First-principles data

formula & space group & case & functional & remark & result \\
\hline
ordered Sn0.2Si0.8 & No. 8 & (010)-plane biaxial strain: +1%, cell clamped out of plane & GGA-PBE & doubtful: the gap is so narrow that the bands may be inverted & hole mass (harmonic mean over directions) 0.173 m_e \\
SrPbTiSnO6 & P42/mmc & - & mBJ & doubtful & hole mass (harmonic mean over directions) 1.849 m_e \\
Pb3S2Se & No. 164 & (0001)-plane biaxial strain: +1.6%, cell clamped out of plane & PET-MAD-S 1.6 (machine-learned potential) & - & energy relative to the unstrained cell 4.990 meV/atom; mean in-plane stress, positive in tension 1.754 GPa \\
ordered CdSe0.5Te0.5 & No. 3 & - & GGA-PBEsol & - & formation energy -0.4 eV/atom \\
rock-salt lutetium monosulfide & No. 225 & - & GGA-PBEsol & - & bulk modulus 114 GPa \\
PdPBr & No. 19 & (100) biaxial strain, ε = -1% & GGA-PBE & - & longest distance from Pd to its first shell of neighbours 2.631 Å; strain normal to the (100) plane 0.621 % \\
SnCdPbTe3 & No. 8 & - & PET-OMat-S (machine-learned potential) & - & shear modulus (Hill average) 12.20 GPa; Young's modulus (Hill average) 30.86 GPa; Poisson's ratio (Hill average) 0.265; longitudinal speed of sound in a polycrystal 2.345 km/s; transverse speed of sound in a polycrystal 1.327 km/s; elastic Debye temperature 137.2 K \\
WGeSi2O8 & No. 47 & - & GGA-PBE & - & density of states within about 0.4 eV of the Fermi level 0.217 states/eV per atom \\